Simulation summary

CH2CH(CH)O(a) → CHCH(CH)O(a) + H(a) on the Rh(100) facet
functional: optB88-vdW//rev-vdW-DF2
remark: the same calculation in rev-vdW-DF2 missed its lab check
activation energy from the adsorbed reactant: 0.74 eV

Cl loss from adsorbed SiHCl3 to give SiHCl2* and Cl* on the Co/Si termination of CoSi(100) in the presence of preadsorbed Si (13.7 atoms nm⁻²), surface cell area 1.17 nm²
functional: r2SCAN+rVV10//rev-vdW-DF2
remark: the same calculation in rev-vdW-DF2 missed its lab check on clean surfaces' barriers; the saddle is mainly another motion than the bond's breaking; the slab's lower magnetic state isn't used
activation energy from the adsorbed reactant: 0.69 eV
transition-state energy relative to the separately adsorbed products: 1.76 eV
E_a,app (from the gas-phase reactant): 0.24 eV

the reaction SiH3OCH3* → SiH2OCH3* + H* on Si-terminated ZrSi2(021) (axes c < a < b)
functional: rev-vdW-DF2
remark: this method missed its lab check
activation energy from the adsorbed reactant: 0.27 eV
E_a,app (from the gas-phase reactant): -0.63 eV

the reaction SiH3N(CH3)2* → N(CH3)2* + SiH3* on Si-terminated MnP-type RhSi(011) (axes b < a < c) precovered with 3.8 CH2CHCH2 per nm², 1.58 nm² cell
functional: RPBE//rev-vdW-DF2
remark: the layer rearranges into a higher form than its reference, and a lower one may exist; an adsorbed state may be short-lived; it may split as it lands; the layer has a lower arrangement that the search missed; only an estimate, as no saddle converged; the reactant is unbound in this method, so this means little
activation energy from the adsorbed reactant: 0.41 eV

Mo((CH3)3CN)2(N(CH3)2)2* → Mo(CH3C(CH2)(CH3)N)((CH3)3CN)(N(CH3)2)2* + H* on Mo(321) at an B precoverage of 16.2 nm⁻², surface cell area 1.67 nm²
functional: rev-vdW-DF2
remark: this method missed its lab check on clean surfaces' barriers; an adsorbed state may be short-lived; the barrier may be far too high, as the path may not begin at the reactant's lowest pose
activation energy from the adsorbed reactant: 1.30 eV

CH2N* dissociation into HCN* + H* on ScSi(010) (Sc/Si termination, c < a < b setting)
functional: r2SCAN+rVV10//rev-vdW-DF2
remark: the same calculation in rev-vdW-DF2 missed its lab check
activation energy from the adsorbed reactant: 0.86 eV

surface reaction CHOH* → CH* + OH* over Al-terminated D0_23-ZrAl3(110)
functional: RPBE//rev-vdW-DF2
activation energy from the adsorbed reactant: 0.35 eV

reaction SiH3N(CH3)2* → N(CH3)2* + SiH3* on Ru/Si-terminated CsCl-type RuSi(110) precovered with 2.1 tmm per nm², 0.97 nm² cell, tmm: trimethylenemethane
functional: optB88-vdW//rev-vdW-DF2
remark: the same calculation in rev-vdW-DF2 missed its lab check on clean surfaces' barriers; an adsorbed state may be short-lived; it may split as it lands; the layer rearranges into a higher form than its reference, and a lower one may exist; only an estimate, as no saddle converged
activation energy from the adsorbed reactant: 1.62 eV

reaction Hf(CH3)2(Cp)* → Hf(CH3)(Cp)* + CH3* on Hf/N-terminated HfN(100)
functional: r2SCAN+rVV10//rev-vdW-DF2
remark: the same calculation in rev-vdW-DF2 missed its lab check; the saddle has no imaginary mode on a rigid slab
activation energy from the adsorbed reactant: 0.67 eV

NH2N(a) → NH2(a) + N(a) on the Pt(111) facet
functional: r2SCAN+rVV10//rev-vdW-DF2
remark: the same calculation in rev-vdW-DF2 missed its lab check
activation energy from the adsorbed reactant: 1.13 eV

the reaction Hf(MeCp)2(CH3)* → Hf(MeCp)(CH3)* + (MeCp)* on Si-terminated HfSi(210) (axes b < c < a)
functional: rev-vdW-DF2
remark: this method missed its lab check
activation energy from the adsorbed reactant: 0.35 eV

Si2Cl6* → 2 SiCl3* step on the Si-terminated Mo3Si(110) surface at a precoverage of 3.0 CO per nm², surface cell area 1.35 nm²
functional: optB88-vdW//rev-vdW-DF2
remark: the same calculation in rev-vdW-DF2 missed its lab check on clean surfaces' barriers; DFT didn't follow the whole path
activation energy from the adsorbed reactant: 0.59 eV

the reaction CH3O* → HCHO* + H* on Ir(100)
functional: rev-vdW-DF2
remark: this method missed its lab check
activation energy from the adsorbed reactant: 0.59 eV

H abstraction from CH3CH(CH3)OH* to give CH3CH(CH2)OH* and H* on Ru(0001) bearing 1.3 PhEt per nm², 1.59 nm² cell, PhEt: ethylbenzene
functional: RPBE//rev-vdW-DF2
remark: the reactant is unbound in this method, so this means little
activation energy from the adsorbed reactant: 0.96 eV

SiBr2Cl(ads) → SiBrCl(ads) + Br(ads) on Si-terminated Mo5Si3(110)
functional: rev-vdW-DF2
remark: this method missed its lab check; the saddle has no imaginary mode on a rigid slab; the saddle is mainly another motion than the bond's breaking
activation energy from the adsorbed reactant: 0.20 eV

the reaction CHCHCHCHCCH* → CHCCHCHCCH* + H* on W(110)
functional: r2SCAN+rVV10//rev-vdW-DF2
remark: the same calculation in rev-vdW-DF2 missed its lab check
activation energy from the adsorbed reactant: 0.48 eV

reaction Al(CH3CH(CH2)CH3)I* → AlI* + CH3CH(CH2)CH3* on Al/Cu-terminated η2-CuAl(001) (axes b < c < a)
functional: RPBE//rev-vdW-DF2
activation energy from the adsorbed reactant: 0.73 eV

the reaction SiCl4* → SiCl3* + Cl* on Ni-terminated δ-Ni2Si(100) (axes b < a < c) precovered with 5.7 Cl per nm², 1.05 nm² cell
functional: optB88-vdW//rev-vdW-DF2
remark: the same calculation in rev-vdW-DF2 missed its lab check on clean surfaces' barriers; DFT didn't follow the whole path
activation energy from the adsorbed reactant: 0.77 eV

reaction Ni(Me-amd)2* → Ni(CH3NC(CH3)NCH2)(Me-amd)* + H* on Ni/Si-terminated NiSi(111) precovered with 2.6 N(CH3)2 per nm², 1.54 nm² cell, Me-amd: N,N'-dimethylacetamidinate
functional: RPBE//rev-vdW-DF2
remark: the surface itself rearranges; a bond is so stretched that an adsorbate may be little more than its pieces; the layer rearranges into a higher form than its reference, and a lower one may exist; only an estimate, as no saddle converged; the reactant is unbound in this method, so this means little
activation energy from the adsorbed reactant: 1.46 eV

CH3CCHC(ads) → CH2CCHC(ads) + H(ads) on Al-terminated Ni2Al3(10-11)
functional: rev-vdW-DF2
remark: this method missed its lab check
activation energy from the adsorbed reactant: 1.05 eV

the reaction Si3H8* → SiH3SiH2* + SiH3* on Si-terminated CoSi2(111) precovered with 1.3 iPr-amd per nm², 1.49 nm² cell, iPr-amd: N,N'-diisopropylacetamidinate
functional: r2SCAN+rVV10//rev-vdW-DF2
remark: the same calculation in rev-vdW-DF2 missed its lab check on clean surfaces' barriers; a lower path, on which other bonds change too, may exist; only an estimate, as no saddle converged
activation energy from the adsorbed reactant: 0.43 eV
transition-state energy relative to the separately adsorbed products: 2.20 eV
E_a,app (from the gas-phase reactant): 0.05 eV

the reaction CH3CCHC(CH3)O* → CH3CCHCCH3* + O* on Al/Cu-terminated θ-CuAl2(101)
functional: RPBE//rev-vdW-DF2
remark: the surface itself rearranges
activation energy from the adsorbed reactant: 0.27 eV

the reaction Al(CH3)2Cl* → Al(CH3)Cl* + CH3* on Al/Sc-terminated Al3Sc(111) precovered with 10.3 Sc per nm², 1.16 nm² cell
functional: rev-vdW-DF2
remark: this method missed its lab check on clean surfaces' barriers; the surface itself rearranges; the program warned about an electronic state; an adsorbed state may be short-lived; it may split as it lands; the barrier may be too high, as the path starts above the reactants' lowest state
activation energy from the adsorbed reactant: 0.70 eV

reaction Ni(CH2CHCH2)(Cp)* → Ni(Cp)* + CH2CHCH2* on Al/Ni-terminated NiAl(110) precovered with 22.4 Ni per nm², surface cell area 0.94 nm²
functional: RPBE//rev-vdW-DF2
remark: the surface itself rearranges; may include the slab's own magnetism; the program warned about an electronic state; an adsorbate's ring lies on the surface, and has nearly left its metal; an adsorbed state may be short-lived; the layer rearranges into a higher form than its reference, and a lower one may exist; only an estimate, as no saddle converged
activation energy from the adsorbed reactant: 0.42 eV